First-principles data

At the RPBE on rescaled r²SCAN geometries level, a free-standing wire, 0.43 nm across and running along [100], of Ru2Si (Pnma) (6 atoms per unit cell, composition Ru4Si2) shows a maximum magnetic moment per atomic site of 1.06 Bohr magnetons, a min. on-site moment μ_min (negative if antiparallel to μ_max) of -0.02 Bohr magnetons and a sum of local magnetic moments per 6-atom cell of 2.42 Bohr magnetons.
According to DFT (r2SCAN), a free-standing 1.24 nm thick (111) film of Cu (Fm-3m) (6 atomic layers, with 9 O atoms/nm² adsorbed in an ordered layer on the top face) (remark: magnetic here, unlike the bulk, perhaps spuriously; functionals differ widely on its moments) has a maximum magnetic moment per atomic site of 0.28 Bohr magnetons, a min. on-site moment μ_min (negative if antiparallel to μ_max) of 0.00 Bohr magnetons and a sum of local magnetic moments per 13-atom cell of 0.51 Bohr magnetons.
At the RPBE on rescaled r²SCAN geometries level, a freestanding 0.23 nm thick membrane with (10-10) surface orientation, made of ruthenium (P63/mmc) (slab of 2 atomic layers cleaved to leave Ru 0.78 Å above the underlying plane on each face) (remark: the relaxation wasn't fully converged) shows a maximum magnetic moment per atomic site of 0.95 Bohr magnetons and a sum of local magnetic moments per 2-atom cell of 1.90 Bohr magnetons.
At the RPBE on rescaled r²SCAN geometries level, a free-standing 3.14 nm thick (100) film of IrAl (Pm-3m) (21 atomic layers, both faces Al-terminated) shows a maximum magnetic moment per atomic site of 0.16 Bohr magnetons, a min. on-site moment μ_min (negative if antiparallel to μ_max) of 0.00 Bohr magnetons and a sum of local magnetic moments per 21-atom cell of 0.66 Bohr magnetons.
According to DFT (PBEsol), cleavage through a sheet of interstitial H in the (0001) plane of Co (P63/mmc) (4.78 H per nm² or 1 per 4 primitive cells of the plane, neutral cell, cut between atomic planes 1.98 Å apart) has a largest site magnetic moment with the two halves pulled rigidly apart by 2.2 Å of 1.80 Bohr magnetons and a largest local moment μ_max in the unrelaxed, widely separated halves of 1.80 Bohr magnetons.
At the PBEsol on rescaled r²SCAN geometries level, a free-standing wire, 1.24 nm across and running along [0001], of osmium (P63/mmc) (37-atom repeat unit) (remark: functionals differ widely on its moments) shows a maximum magnetic moment per atomic site of 0.27 Bohr magnetons, a min. on-site moment μ_min (negative if antiparallel to μ_max) of -0.19 Bohr magnetons and a sum of local magnetic moments per 37-atom cell of 0.96 Bohr magnetons.
According to RPBE on rescaled r²SCAN geometries, a free-standing 0.57 nm diameter [111] nanowire of Ir (Fm-3m) (12 atoms per repeat) (remark: functionals differ widely on its moments) has a maximum magnetic moment per atomic site of 0.32 Bohr magnetons, a min. on-site moment μ_min (negative if antiparallel to μ_max) of -0.32 Bohr magnetons and a sum of local magnetic moments per 12-atom cell of 0.58 Bohr magnetons.
At the RPBE on rescaled r²SCAN geometries level, a free-standing wire, 0.94 nm across and running along [111], of molybdenum (Im-3m) (12-atom repeat unit) (remark: functionals differ widely on its moments) shows a maximum magnetic moment per atomic site of 0.00 Bohr magnetons.
According to DFT (PBEsol), (110) cleavage with Sn replacing Fe atoms at the fracture plane in iron (Im-3m) (tin sheet concentration 4.55/nm², equivalent to 1 in every 4 primitive planar cells, neutral supercell, split at an interlayer distance of 1.97 Å) has a largest site magnetic moment with the two halves pulled rigidly apart by 0.25 Å of 2.42 Bohr magnetons, a largest site magnetic moment with the two halves pulled rigidly apart by 0.45 Å of 2.48 Bohr magnetons, a largest site magnetic moment with the two halves pulled rigidly apart by 0.53 Å of 2.50 Bohr magnetons, a largest site magnetic moment with the two halves pulled rigidly apart by 0.65 Å of 2.52 Bohr magnetons, a largest site magnetic moment with the two halves pulled rigidly apart by 0.9 Å of 2.54 Bohr magnetons and a largest site magnetic moment with the two halves pulled rigidly apart by 1.4 Å of 2.54 Bohr magnetons.
According to RPBE on rescaled r²SCAN geometries, a free-standing wire, 0.99 nm across and running along [100], of niobium phosphide (I41md) (16 atoms per unit cell, composition Nb8P8) (remark: another spin state competes) has a maximum magnetic moment per atomic site of 0.50 Bohr magnetons, a min. on-site moment μ_min (negative if antiparallel to μ_max) of -0.11 Bohr magnetons and a sum of local magnetic moments per 16-atom cell of 0.66 Bohr magnetons.
At the PBEsol on rescaled r²SCAN geometries level, a free-standing 1.8 nm thick (110) film of TiN (Fm-3m) (12 atomic layers) (remark: functionals differ widely on its moments) shows a maximum magnetic moment per atomic site of 0.00 Bohr magnetons.
According to RPBE on rescaled r²SCAN geometries, a freestanding 0.66 nm thick membrane with (111) surface orientation, made of rhodium (Fm-3m) (3-atomic-layer slab, ordered O adsorption on the top side at a coverage of 8 × 10¹⁴ atoms/cm²) (remark: functionals differ widely on its moments) has a maximum magnetic moment per atomic site of 0.24 Bohr magnetons, a min. on-site moment μ_min (negative if antiparallel to μ_max) of 0.00 Bohr magnetons and a sum of local magnetic moments per 7-atom cell of 0.61 Bohr magnetons.
According to PBEsol on rescaled r²SCAN geometries, a free-standing wire, 1.09 nm across and running along [110], of niobium (Im-3m) (24-atom repeat unit) (remark: functionals differ widely on its moments) has a maximum magnetic moment per atomic site of 0.00 Bohr magnetons.
At the PBEsol on rescaled r²SCAN geometries level, a free-standing wire, 0.81 nm across and running along [110], of cobalt monosilicide (P213) (30 atoms per unit cell, composition Co15Si15) shows a maximum magnetic moment per atomic site of 1.24 Bohr magnetons, a min. on-site moment μ_min (negative if antiparallel to μ_max) of -0.15 Bohr magnetons and a sum of local magnetic moments per 30-atom cell of 5.29 Bohr magnetons.
According to DFT (r2SCAN), a free-standing wire, 0.44 nm across and running along [0001], of tantalum nitride (P-6m2) (4 atoms per unit cell, composition Ta2N2) (remark: magnetic here, unlike the bulk, perhaps spuriously) has a maximum magnetic moment per atomic site of 0.58 Bohr magnetons, a min. on-site moment μ_min (negative if antiparallel to μ_max) of -0.23 Bohr magnetons and a sum of local magnetic moments per 4-atom cell of 0.36 Bohr magnetons.
According to DFT (r2SCAN), cleavage through a sheet of Be on Si sites in the (111) plane of Si (Fd-3m) (1.95 Be per nm² or 1 per 4 primitive cells of the plane, neutral cell, cut between atomic planes 2.36 Å apart) has a largest site magnetic moment with the two halves pulled rigidly apart by 1.4 Å of 0.18 Bohr magnetons, a largest site magnetic moment with the two halves pulled rigidly apart by 2.2 Å of 0.24 Bohr magnetons and a largest local moment μ_max in the unrelaxed, widely separated halves of 0.26 Bohr magnetons.